First-principles data

crystal & system & method & result \\
\hline
activated complex in the gas-phase protolytic reaction RuF₅ + HN(CH₃)₂ → Ru(N(CH₃)₂)F₄ + HF & multiplicity 4 & ωB97X-D3(BJ) & length of the Ru-F bond being cleaved 2.18 angstrom; MBO of the breaking Ru–F bond 0.37; length of the H-N bond being cleaved 1.61 angstrom; MBO of the breaking H–N bond 0.16; bond-forming Ru···N distance 1.96 angstrom; forming-bond Ru-N Mayer BO 0.91 \\
gas-phase reaction of RuF₅ with (CH₃)₂NNH₂ to form Ru(CH₃N(CH₃)NH)F₄ by proton transfer and HF elimination & - & ωB97X-D3(BJ) & Ru–F interatomic distance for the bond that reacts in the first reactant 1.83 angstrom; Mayer bond order of the reacting Ru-F bond in the first reactant 0.89; Hirshfeld stockholder charge of the first reactant's ruthenium atom 1.02 e; length of the reacting H–N bond in the second reactant 1.01 angstrom; second-reactant Mayer bond order for the H–N bond that undergoes reaction 0.99 \\
gas-phase adduct of RuF₅ with SiH₂Cl₂ preceding the silylation step that forms Ru(SiHCl₂)F₄ and HF & spin quartet & ωB97X-D3(BJ) & ruthenium–fluorine distance for the bond that the reaction cleaves 1.86 angstrom; Ru-F Mayer bond order (bond broken by the reaction) 0.76; hydrogen–silicon distance for the bond that the reaction cleaves 1.46 angstrom; H-Si Mayer bond order (bond broken by the reaction) 0.95; Ru–Si distance (bond formed in the reaction) 3.51 angstrom; Mayer bond index of the Ru-Si bond that the reaction creates 0.00 \\
the gas-phase ligand exchange RuF5 + GeH4 → RuHF4 + GeH3F & - & ωB97X-D3(BJ) & Ru–F interatomic distance for the bond that reacts in the first reactant 1.83 angstrom; Mayer bond order of the reacting Ru-F bond in the first reactant 0.89; Hirshfeld stockholder charge of the first reactant's ruthenium atom 1.02 e; length of the reacting Ge–H bond in the second reactant 1.53 angstrom; second-reactant Mayer bond order for the Ge–H bond that undergoes reaction 0.96; charge on the germanium centre in the second reactant by Hirshfeld partitioning 0.24 e \\
gas-phase TS for protolytic formation of RuH$_{2}$(O)F$_{2}$ from RuH(O)F$_{3}$ and H$_{2}$ with release of HF & singlet-state reaction & ωB97X-D3(BJ) & length of the Ru-F bond being cleaved 2.07 angstrom; MBO of the breaking Ru–F bond 0.48; scissile H–H bond length 0.92 angstrom; MBO(H–H) for the bond being broken 0.49; bond-forming Ru···H distance 1.82 angstrom; forming-bond Ru-H Mayer BO 0.42 \\
the product complex of the gas-phase protolysis RuO(OH)2F2 + H2O → RuO(OH)3F + HF & singlet & ωB97X-D3(BJ) & ruthenium–fluorine distance for the bond that the reaction cleaves 3.64 angstrom; Ru-F Mayer bond order (bond broken by the reaction) 0.00; hydrogen–oxygen distance for the bond that the reaction cleaves 2.69 angstrom; H-O Mayer bond order (bond broken by the reaction) 0.00; Ru–O distance (bond formed in the reaction) 1.85 angstrom; Mayer bond index of the Ru-O bond that the reaction creates 0.98 \\
transition structure for gas-phase silyl-group transfer between RuF₅ and SiHCl₃ to form Ru(SiCl₃)F₄ and HF & multiplicity 4 & ωB97X-D3(BJ) & length of the Ru-F bond being cleaved 1.99 angstrom; MBO of the breaking Ru–F bond 0.54; length of the H-Si bond being cleaved 1.80 angstrom; MBO of the breaking H–Si bond 0.30; bond-forming Ru···Si distance 2.72 angstrom; forming-bond Ru-Si Mayer BO 0.54 \\